Simulation summary

When WTaSSe3 (space group P3m1, #156) is calculated with DFT (LDA), the density of states within about 0.4 eV of the Fermi level is 0.374 states/eV per atom. When D023-Ga3Zr is calculated with PET-MAD-S 1.6 (machine-learned potential), the volume is 17.1 Å³/atom.